Calculated properties

compound & symmetry & case & method & electron affinity [eV] & lab value \\
\hline
Al$_{2}$Si$_{2}$O$_{7}$ & - & (001)-oriented film, about 9 Å thick (on the ordered crystal's own axes), with Sc for the outermost Al & DFT (LDA) & 1.21 & - \\
wurtzite InN & P63mc & (11-20) surface, 7.1 Å film & DFT-PBEsol & 4.90 & InN (P63mc): electron affinity = 5.8 eV (approximate value) \\